First-principles data

InGaZnO4 (amorphous, low density, 5.24 g/cm³), O atom (of a hydroxyl; neighbours Zn at 2.15 Å (which has 5 O), In at 2.21 Å (6 O), In at 2.31 Å (5 O); H at 0.967 Å; 0.97 Å from the defect) at interstitial H (charge -1; as a hydroxyl; nearest metals Zn at 2.6 Å, In at 2.7 Å, In at 2.7 Å, Ga at 3.0 Å and Ga at 3.3 Å) / LAK ΔSCF on r2SCAN geometries (remark: a learned potential made the glass; metals trap two of the electrons, and in HSE06 such forms are almost never as stable as charge +1; includes a lasting rearrangement of the glass; without the cell's charged background, about 0.2 eV higher per unit of positive charge) / core-electron binding energy shift ΔCEBE of O 1s from the O mean in the defect-free film: 1.57 eV
amorphous indium gallium zinc oxide with an atomic ratio of In:Ga:Zn = 5:1:6, O atom (of a hydroxyl; neighbours Zn at 2.03 Å (which has 4 O), In at 2.25 Å (6 O), In at 2.33 Å (6 O); H at 0.971 Å; 0.97 Å from the defect) at interstitial H (charge +1; as a hydroxyl; nearest metals Zn at 2.4 Å, Zn at 2.6 Å, In at 2.7 Å, In at 2.9 Å and Zn at 3.0 Å) / r2SCAN ΔSCF (remark: a learned potential made the glass; without the cell's charged background, about 0.2 eV higher per unit of positive charge) / core-electron binding energy shift ΔCEBE of O 1s from the O mean in the defect-free film: 2.00 eV
clean (010)-oriented NiSi surface (Pnma convention, b shorter than a and c), O atom (bonded to C, and to Si of the surface) of intact adsorbed acetone, coverage = 0.89/nm2 / r2SCAN ΔSCF on r2SCAN+rVV10 geometries (remark: not checked against measurements; the thin slab distorts; the surface is metastable, as it has a lower form) / core-level O 1s binding-energy shift (relative to O bonded to C in gaseous acetone, after adding the adsorbate-free surface's work function): -2.15 eV / initial-state part of the O 1s shift (relative to O bonded to C in gaseous acetone, after adding the adsorbate-free surface's work function): 1.01 eV / final-state (screening) part of the O 1s shift (relative to O bonded to C in gaseous acetone, after adding the adsorbate-free surface's work function): -3.16 eV
non-crystalline In-Ga oxide of metal composition In:Ga = 1:1, O atom (neighbours Ga at 1.84 Å (which has 4 O), Ga at 1.92 Å (4 O), In at 2.09 Å (5 O); 2.4 Å from the defect) at an O vacancy (charge +2; the missing O was bonded to 2 In and 1 Ga; nearest metals In at 2.2 Å, In at 2.2 Å, Ga at 2.3 Å, Ga at 3.5 Å and Ga at 3.5 Å) / LAK ΔSCF on r2SCAN geometries (remark: not checked against measurements; a learned potential made the glass; without the cell's charged background, about 0.2 eV higher per unit of positive charge) / core-electron binding energy shift ΔCEBE of O 1s from the O mean in the defect-free film: 1.09 eV
bare RuAl(110), O atom (bonded to H and C, and to Ru of the surface) of intact adsorbed HCOOH, coverage 1.00 per nm² / r2SCAN ΔSCF on r2SCAN+rVV10 geometries (remark: not checked against measurements; at best metastable, as a reacted form is lower) / oxygen 1s binding energy plus the work function of the adsorbate-free surface, relative to the 1s binding energy of oxygen bonded to hydrogen and carbon in HCOOH vapor: -2.69 eV / initial-state part of the O 1s shift (relative to O bonded to H and C in gaseous HCOOH, after adding the adsorbate-free surface's work function): 0.69 eV / final-state (screening) part of the O 1s shift (relative to O bonded to H and C in gaseous HCOOH, after adding the adsorbate-free surface's work function): -3.38 eV
chlorine-passivated Si(100)-2×1 surface with a single Cl on every dimer atom, O atom (in C4H12HfO4; bonded to C and Hf, and to Si of the surface; one of 2 alike) of reacted Hf(OMe)4 (turned into C4H12Cl2HfO4 (with Cl2 from the slab, on Si)), coverage = 0.85/nm2 / PBEsol ΔSCF on r2SCAN+rVV10 geometries (remark: not checked against measurements; other products may be lower) / O 1s binding energy shift relative to O bonded to C and Hf in gas-phase Hf(OMe)4: 0.89 eV
(0001) GaN capped with Al2O3, O atom (bonded to 3 Al at 1.72 to 2.00 Å; 1.9 Å from the defect's centre; 2.9 Å into the amorphous Al2O3 from the interface at the N face (000-1) of GaN) at interstitial H (charge +1; 3.5 Å into the amorphous Al2O3 from the interface at the N face (000-1) of GaN) in a stack / PBEsol ΔSCF on HSE06 geometries (remark: atoms' shifts narrowly missed their lab check; one small model of the interface; the glass has partly ordered; includes a wider rearrangement of the stack) / ΔEB(O 1s) referenced to the average line position inside the a-Al2O3 layer without the defect: 0.64 eV / O 1s core-level shift in the initial-state approximation, relative to the average for atoms inside the amorphous Al2O3 in the absence of the defect: 0.69 eV / total minus initial-state O 1s BE shift, both measured from the mean line inside the amorphous Al2O3 with the defect absent: -0.05 eV
m-zirconium(IV) oxide, N in an interstitial position, charge +1, atom: O with 1 N at 1.46 Å and 3 Zr at 2.15 to 2.39 Å, 1.5 Å from the defect / PBEsol ΔSCF on r2SCAN geometries (remark: such values missed their lab check) / O 1s XPS chemical shift vs. the equivalent site in the defect-free crystal: 2.32 eV / O 1s core-level binding energy shift relative to the average over O sites in the perfect crystal: 2.09 eV
amorphous indium gallium zinc oxide with an atomic ratio of In:Ga:Zn = 10:1:1, O atom (neighbours Zn at 2.00 Å (which has 4 O), Zn at 2.08 Å (5 O), In at 2.11 Å (4 O), In at 2.15 Å (4 O); 2.41 Å from the defect) at an O vacancy holding one H (charge +1; as H on metal; the missing O was bonded to 4 In; nearest metals In at 2.2 Å, In at 2.2 Å, In at 2.5 Å, In at 3.1 Å and Zn at 3.4 Å) / LAK ΔSCF on r2SCAN geometries (remark: not checked against measurements; a learned potential made the glass; without the cell's charged background, about 0.2 eV higher per unit of positive charge) / core-electron binding energy shift ΔCEBE of O 1s from the O mean in the defect-free film: 0.59 eV
HfO2-on-SiO2 dielectric stack on the (110) surface of silicon, O atom (bonded to 1 Si at 1.60 Å and 1 Hf at 1.94 Å with an angle of 142°; 3.3 Å from the defect's centre; 1.3 Å into the amorphous SiO2 from the SiO2/HfO2 interface nearest the channel's lower face) at interstitial H (charge -1; 2.3 Å into the amorphous SiO2 from the SiO2/HfO2 interface nearest the channel's lower face) in a stack / r2SCAN ΔSCF on HSE06 geometries (remark: atoms' shifts narrowly missed their lab check; one small model of the interface; a bond of the stack has broken) / O 1s core-level shift relative to the same atom in the defect-free structure: -0.14 eV
α-cristobalite SiO2 (101) with a trimethylsiloxy grafting density of 2.4 nm⁻² and a surface OH density of 2.4 nm⁻², O atom (in a molecule with no bond to the surface; bonded to C; accepting 2 H bonds from O) of intact adsorbed acetylacetone (enol), coverage = 0.61/nm2 / HSE06 ΔSCF on r2SCAN+rVV10 geometries (remark: not checked against measurements; one of several forms of this termination; at best metastable, as a reacted form is lower) / O 1s binding energy shift relative to O bonded to C in gas-phase acetylacetone: -0.31 eV
amorphous In-Ga-Zn oxide (In:Ga:Zn = 1:1:2), O atom (neighbours Zn at 1.90 Å (which has 4 O), Zn at 1.92 Å (4 O), Zn at 1.97 Å (4 O), Zn at 2.05 Å (4 O)), defect-free, quenched sample 5 / HSE06 ΔSCF on r2SCAN geometries (remark: not checked against measurements; a learned potential made the glass) / core-electron binding energy shift ΔCEBE of O 1s from the O mean in the defect-free film: -0.06 eV